Formula, Symmetry, Case, Theory, Remark, Result
PtCd, P4/mmm, "(101) top surface, current along [010], single crystal with fully diffuse surfaces", r2SCAN + a Boltzmann size-effect model, not checked against measurements; its bulk resistivity comes from a calculation that missed its lab check, "line resistivity at 295 K (5 nm CD, aspect ratio 1) 36.2 μΩ·cm; line resistivity at 295 K (10 nm CD, aspect ratio 1) 20.6 μΩ·cm; line resistivity at 295 K (20 nm CD, aspect ratio 1) 12.4 μΩ·cm"
LiBi intermetallic, P4/mmm, "orientation-averaged, single crystal, diffuse surface scattering (p = 0)", PBEsol + a Boltzmann size-effect model, not checked against measurements; its bulk resistivity comes from a calculation that missed its lab check, "line resistivity at 295 K (5 nm CD, aspect ratio 1) 33.1 μΩ·cm; line resistivity at 295 K (10 nm CD, aspect ratio 1) 21.6 μΩ·cm; line resistivity at 295 K (20 nm CD, aspect ratio 1) 15.9 μΩ·cm; line resistivity at 295 K (50 nm CD, aspect ratio 1) 12.7 μΩ·cm"